DFT results

1e15 cm⁻³ doped Al3GaSb4 of thickness 0.95 µm
functional: VASP (mBJ)
remark: an upper limit
log10 of the tunneling current density at breakdown: -20 A/cm²

wurtzite (2H) GaN layer 25 µm thick with a dopant density of 2 × 10^15 cm^-3
functional: Band-to-band tunnelling model with HSE06 gap and PBE momentum matrix elements
remark: an upper limit
log10 of the tunneling current density at breakdown: -20 A/cm²

4H-C (20 µm thick, doping 4e15 cm⁻³)
functional: Quantum ESPRESSO (PBE)
remark: an upper limit
log10 of the tunneling current density at breakdown: -20 A/cm²

17 µm of 3C-BN, doped to 2e15 cm⁻³
functional: Quantum ESPRESSO (PBE)
remark: an upper limit
log10 of the tunneling current density at breakdown: -20 A/cm²

10-micron-thick 4H-SiC at a doping level of 1e16/cm³
functional: Quantum ESPRESSO (PBE)
remark: an upper limit
log10 of the tunneling current density at breakdown: -20 A/cm²

10 µm of 3C-BN, doped to 2e15 cm⁻³
functional: Band-to-band tunnelling model with HSE06 gap and PBE momentum matrix elements
remark: an upper limit
log10 of the tunneling current density at breakdown: -20 A/cm²

20 µm of 4H-B2AsP, doped to 7e15 cm⁻³
functional: VASP (mBJ)
remark: an upper limit
log10 of the tunneling current density at breakdown: -20 A/cm²

2H-AlP (thickness 5 µm, doping 1E17 cm⁻³)
functional: VASP (PBE)
remark: an upper limit
log10 of the tunneling current density at breakdown: -20 A/cm²

2H-BP film 10 microns thick doped at 1 x 10^16 cm^-3
functional: VASP (PBE)
remark: an upper limit
log10 of the tunneling current density at breakdown: -20 A/cm²

1e15 cm⁻³ doped Al2Ga2As3Sb of thickness 1.12 µm
functional: band-to-band tunnelling in the simulated diode, from HSE06-matched PBE bands
log10 of the tunneling current density at breakdown: -11.7 A/cm²

0.6 µm of GeSi, doped to 1e15 cm⁻³
functional: VASP (mBJ)
remark: an upper limit
log10 of the tunneling current density at breakdown: -20 A/cm²

wurtzite (2H) Al3GaN4 layer 20 µm thick with a dopant density of 4 × 10^15 cm^-3
functional: Band-to-band tunnelling model with HSE06 gap and PBE momentum matrix elements
log10 of the tunneling current density at breakdown: -14.7 A/cm²

1e15 cm⁻³ doped AlGaAsP of thickness 1.15 µm
functional: VASP (mBJ)
remark: an upper limit
log10 of the tunneling current density at breakdown: -20 A/cm²

2H-AlGaN2 film 5 microns thick doped at 2.3 x 10^16 cm^-3
functional: Band-to-band tunnelling model with HSE06 gap and PBE momentum matrix elements
log10 of the tunneling current density at breakdown: -13.6 A/cm²

1.6 µm of (GeSi)(Si), doped to 2e15 cm⁻³
functional: VASP (mBJ)
remark: an upper limit
log10 of the tunneling current density at breakdown: -20 A/cm²

2e15 cm⁻³ doped AlAs of thickness 1.2 µm
functional: VASP (mBJ)
remark: an upper limit
log10 of the tunneling current density at breakdown: -20 A/cm²

1.4 µm Al3GaAs4 region doped to a level of 2 × 10¹⁶ per cm³
functional: band-to-band tunnelling in the simulated diode, from HSE06-matched PBE bands
remark: an upper limit
log10 of the tunneling current density at breakdown: -20 A/cm²

1e15 cm⁻³ doped InP of thickness 0.95 µm
functional: band-to-band tunnelling in the simulated diode, from HSE06-matched PBE bands
log10 of the tunneling current density at breakdown: -13.8 A/cm²

1e15 cm⁻³ doped Al2Ga2As3P of thickness 1.15 µm
functional: band-to-band tunnelling in the simulated diode, from HSE06-matched PBE bands
remark: an upper limit
log10 of the tunneling current density at breakdown: -20 A/cm²

1e15 cm⁻³ doped In4AsP3 of thickness 0.8 µm
functional: band-to-band tunnelling in the simulated diode, from HSE06-matched PBE bands
log10 of the tunneling current density at breakdown: -5.83 A/cm²

1e15 cm⁻³ doped Al3InP4 of thickness 0.7 µm
functional: VASP (mBJ)
remark: an upper limit
log10 of the tunneling current density at breakdown: -20 A/cm²

1e15 cm⁻³ doped Ga2AsP of thickness 1.7 µm
functional: VASP (mBJ)
remark: an upper limit
log10 of the tunneling current density at breakdown: -20 A/cm²

1.22 µm of AlGaAs2, doped to 1e15 cm⁻³
functional: band-to-band tunnelling in the simulated diode, from HSE06-matched PBE bands
remark: an upper limit
log10 of the tunneling current density at breakdown: -20 A/cm²

1e15 cm⁻³ doped Al2AsSb of thickness 0.8 µm
functional: VASP (mBJ)
remark: an upper limit
log10 of the tunneling current density at breakdown: -20 A/cm²